With r²SCAN+rVV10, we obtain for the ligand transfer F* + AlCl(CH3)2 → CH3* + AlFCl(CH3), which hands CH3 to a top Al atom (originally bonded to 5 F) on α-AlF3(11-20) (1.39 nm² cell) a Bader charge of the reacting F atom at the transition state of -0.92 e and a Bader charge of the reacting C atom at the transition state of -0.83 e. With HSE06 on r²SCAN geometries, we obtain for an H atom (of a hydroxyl; nearest O at 0.973 and 2.31 Å; its O has Ga at 2.10 Å (which has 5 O), In at 2.14 Å (5 O), In at 2.33 Å (6 O)) at interstitial H (charge -1; as a hydroxyl; nearest metals Ga at 2.6 Å, In at 2.7 Å, In at 2.8 Å, In at 3.0 Å and In at 3.4 Å) in non-crystalline In–Ga–Zn oxide with [In]:[Ga]:[Zn] = 3:2:1 (remark: such values missed their lab check, which had only other elements; a learned potential made the glass; it may ionize in a larger cell; metals trap two of the electrons, and in HSE06 such forms are almost never as stable as charge +1) a quadrupole coupling C_Q of ²H of 0.275 MHz and a field-gradient asymmetry η of 0.03. Calculations on the surface reaction SiH₃Cl* → SiH₃* + Cl* over PtSi(011), Si-terminated, axes b < a < c, with a preadsorbed Si density of 15.8 per nm² (periodic surface cell of 1.58 square nanometres) with harmonic transition-state theory on rev-vdW-DF2 (remark: this method missed its lab check on clean surfaces' barriers; the search may have missed a lower arrangement of the layer) yield a log10 of the forward rate constant in s⁻¹ (200 °C) of 6.6, a log10 of the forward rate constant in s⁻¹ (300 °C) of 7.4, a log10 of the forward rate constant in s⁻¹ (400 °C) of 8.0 and a log10 of the reaction probability per collision from the gas (300 °C) of -4.5. Calculations on an O atom (neighbours Ga at 1.91 Å (which has 4 O), Zn at 1.96 Å (4 O), Zn at 2.04 Å (4 O), Zn at 2.07 Å (4 O); 2.21 Å from the defect) at an O vacancy (charge +2; the missing O was bonded to 2 Ga and 2 Zn; nearest metals Ga at 2.1 Å, Zn at 2.2 Å, Zn at 2.4 Å, Ga at 2.4 Å and Zn at 3.2 Å) in non-crystalline In–Ga–Zn oxide with [In]:[Ga]:[Zn] = 2:1:3 (spectral broadening 1 eV, measured ZnO peak used as the energy calibration standard) with r²SCAN with a full core hole (remark: not checked against measurements; a learned potential made the glass) yield a peak cross-section of the O K-edge absorption (1st of 3 peaks) of 1.11 Mb, a peak cross-section of the O K-edge absorption (2nd of 3 peaks) of 0.67 Mb and a peak cross-section of the O K-edge absorption (3rd of 3 peaks) of 0.57 Mb. With TASK, we obtain for interstitial H near the interface of Si3N4 on GaN(1-100) (1.3 Å into the amorphous Si3N4 from interface 2, bonded to 1 N at charge +1, bonded to 1 Si at charge -1) (remark: one site in one model; one charge is only metastable; the H stays a proton, with its electrons on the stack's own atoms; its depth differs with its charge; the same calculation in HSE06 missed its lab check) a transition level above valence band of GaN (+1/0) of 4.83 eV. With harmonic transition-state theory on optB88-vdW//rev-vdW-DF2, we obtain for RuCl₂(CO)₃* → RuCl₂(CO)₂* + CO* on Ru(0001) precovered with 13.8 Al atoms/nm² (periodic surface cell of 1.02 square nanometres) (remark: the same calculation in rev-vdW-DF2 missed its lab check on clean surfaces' barriers; an adsorbed state may be short-lived; it may split as it lands; the surface itself rearranges; only an estimate, as no saddle converged; may be too fast, as any rise to the separated fragments isn't counted) a log10 of the forward rate constant in s⁻¹ (200 °C) of 0.1, a log10 of the forward rate constant in s⁻¹ (300 °C) of 2.5 and a log10 of the forward rate constant in s⁻¹ (400 °C) of 4.1. Calculations on a surface O atom (bonded to H and Hf, and to Al of the adsorbate; 0.1 Å above the adsorbate-free surface's top heavy atom) beside the adsorbed product of the step O-AlMe(OiPr)* + H2O → O-Al(OH)(OiPr)* + CH4 (earlier: AlMe2(OiPr) monomer binds at O-H and loses Me as CH4) on hydroxylated monoclinic HfO2(-111), with 2.3 terminal OH and 2.3 bridging OH per nm² (coverage 0.76 per nm²) with HSE06 ΔSCF on r²SCAN+rVV10 geometries (remark: its lab check passed, but had no case like this; the product may have lower forms) yield a core-level O 1s binding energy (from the vacuum level of the adsorbate-free surface, calibrated to one measured line) of 537.61 eV and a core-level O 1s binding-energy shift (relative to the substrate's own line) of 2.41 eV. With PBEsol with a finer k-mesh on r²SCAN+rVV10 geometries, we obtain for an orthorhombic (Pca2_1) HfO₂(001) ferroelectric capacitor with Mo(110) electrodes at zero bias (8 cation planes thick, bcc Mo strained to fit the film, abrupt single-domain model, polarization counted from cubic fluorite, with 1/2 H added for each outermost cation at its top interface, at the top electrode) (remark: the same calculation in r2SCAN+rVV10 missed its lab check; includes any change in the interface's bonding) a change in the electron barrier on polarization switching (pointing away from the electrode minus toward it) of -0.42 eV. Calculations on the gas-phase reaction Ru(CO)4(PF3) → Ru(CO)4 + PF3 with ωB97M-V//PBE0-D3(BJ) (remark: this method missed its lab check) yield a Gibbs energy of reaction at 700 K and 1 bar of 18 kJ/mol. With DFT-r2SCAN, we obtain for an In atom (bonded to 5 O; 2.54 Å from the defect) at interstitial H (charge +1; as a hydroxyl; nearest metals In at 2.5 Å, In at 2.7 Å, In at 2.9 Å, In at 3.2 Å and In at 3.3 Å) in non-crystalline In-Ga oxide of metal composition In:Ga = 3:1 (remark: such values missed their lab check, which had only other elements; a learned potential made the glass; the sign means little, as η is near 1) a quadrupole coupling C_Q of ¹¹⁵In of 265 MHz and a field-gradient asymmetry η of 0.92. With rev-vdW-DF2, we obtain for the reaction Hf(NH2)Cp2Cl* → HfCp2Cl* + NH2* on Hf/N-terminated HfN(100) (remark: this method puts whole depositions too far uphill) a reaction energy (each species adsorbed separately) of 0.50 eV. With PBEsol on HSE06 geometries, we obtain for P on Si's site next to Ti on Si's site in β-Si3N4 (P63/m) (charge -2, spin 1/2, about C1 symmetry, nucleus: Si with 4 N at 1.68 to 1.75 Å, 3.1 Å from the atom with the most spin, the lower in isotropic coupling's size of 2 such) (remark: the isotropic part lacks core polarization) an isotropic ²⁹Si hyperfine coupling a of -27.8 MHz and an axial ²⁹Si hyperfine coupling b (A∥ = a + 2b) of 0.09 MHz. Calculations on a freestanding (101̄0)-oriented film of wurtzite AlN (P63mc, 6 cation layers thick) (1 Y_Al in a bare 3×2 cell of 92 Å², dopants in the first subsurface cation layer) with PBEsol on r²SCAN+rVV10 geometries (remark: the same calculation in r2SCAN+rVV10 missed its lab check) yield a segregation energy from the film's middle (negative if favorable) of -0.329 eV per Y. With r²SCAN+rVV10, we obtain for a gain peak (mostly the antisymmetric N-C stretch of CH3 bonded to N) in the infrared difference spectrum (after less before, reacting groups only, field normal to the surface, 20 cm-1 line width) of the step O-H* + Mo(NMe2)4 → O-Mo(NMe2)3* + HNMe2 on Q³ α-cristobalite SiO₂(101) surface (4.9 SiOH nm⁻²) (slab model with a cell area of 1.6 nm²) (remark: not checked against measurements; the product may have lower forms) an infrared intensity gained (per cell, as that of one line of the same height) of 11 km/mol. With DFT-r2SCAN, we obtain for indium-vacancy–hydrogen complex near the interface of an amorphous HfO₂ film on amorphous In₂O₃ (0.8 Å into the a-In₂O₃ from interface 1) (remark: one site in one model; one charge is only metastable; the glass itself may hold the carrier; includes a wider rearrangement of the stack; involves a charge at which the stack's own anions bond to each other; the same calculation in HSE06 missed its lab check) a transition level above valence band of amorphous In2O3 (+3/+2) of -0.04 eV. With DFT-HSE06, we obtain for Ga vacancy near the pseudomorphic Al₀.₂₅Ga₀.₇₅N/GaN(0001) interface (4.2 Å into GaN from interface 2, N-face GaN (0001̄) / Al₀.₂₅Ga₀.₇₅N, 4-fold N coordination) (remark: one site in one model; this method missed its lab check) an isotropic N-14 hyperfine coupling of the atom with the most spin (charge state -1) of 18.9 MHz. Calculations on Te incorporated on the O sublattice (Te_O) in α-Al₂O₃ (#167) (lowest formation energy configuration for each q) with DFT-HSE06 (remark: not checked against measurements) yield a lowest principal value of the elastic dipole (positive if it expands the crystal) (charge 0) of 32.9 eV, a middle principal value of the elastic dipole (positive if it expands the crystal) (charge 0) of 46.4 eV and a highest principal value of the elastic dipole (positive if it expands the crystal) (charge 0) of 56.7 eV. With binary-encounter-Bethe (BEB) theory on G0W0 levels//ωB97X-D3(BJ), we obtain for gaseous InMe(hfac) (name: (hexafluoroacetylacetonato)(methyl)indium) (remark: not checked against measurements) a total electron-impact ionization cross section at 70 eV of 24.4 Å², a total electron-impact ionization cross section at 100 eV of 25.4 Å², a total electron-impact ionization cross section at 200 eV of 22.3 Å², a total electron-impact ionization cross section at 500 eV of 14.3 Å² and a total electron-impact ionization cross section at 1000 eV of 9.03 Å². Calculations on Zn(C2H5)(acac) adsorbed on Pt(111) (acac: acetylacetonate) with optB88-vdW//rev-vdW-DF2 (remark: the same calculation in rev-vdW-DF2 missed its lab check on binding energies; a bond is so stretched that an adsorbate may be little more than its pieces; a pose with a barely broken bond is lower; some starts fell apart, so it may be short-lived) yield a harmonic free energy of adsorption at 10 Pa (200 °C) of -0.91 eV, a harmonic free energy of adsorption at 10 Pa (300 °C) of -0.58 eV and a harmonic free energy of adsorption at 10 Pa (400 °C) of -0.26 eV. With r²SCAN-D4//ωB97X-D3(BJ), we obtain for the homogeneous gas-phase protolytic reaction between WCl₄I₂ and HI producing WCl₃I₃ and HCl (remark: the same calculation in ωB97M-V missed its lab check on transition metals' reaction enthalpies) a reaction enthalpy at 298 K of 25.8 kJ/mol. With binary-encounter-Bethe (BEB) theory on G0W0 levels//ωB97X-D3(BJ), we obtain for gaseous Zr(CF3)Cl3 (name: trichloro(trifluoromethyl)zirconium) (remark: not checked against measurements) a peak total electron-impact ionization cross section of 18.4 Å² and an electron energy at the peak of the ionization cross section of 83 eV. Calculations on an Ir atom inserted into amorphous Ga₂O₃ (defect charge 0, ensemble average over cells) with DD-PBE0 on r²SCAN geometries (remark: not checked against measurements; a learned potential made the glass; charge or spin leaves the guest in some cells; an electronic state is unsure) yield a barrier to migrate 10 Å from its lowest site of 3.10 eV. With ωB97M-V with measured sublimation enthalpies, we obtain for the reaction Cu(P(CH3)3)Cp(g) + Al(CH3)3(g) → Cu(s) + Al(CH3)2Cp(g) + P(CH3)3(g) + 1/2 C2H4(g) + 1/2 H2(g) (remark: this method missed its lab check) a reaction enthalpy at 298 K of -0.07 eV. Calculations on interstitial-mechanism diffusion of F along the Σ5 (310)/[001] symmetric tilt grain boundary of NiAl (CsCl type) with DFT-PBEsol (remark: not checked against measurements) yield a migration barrier (along [001]) of 0.69 eV.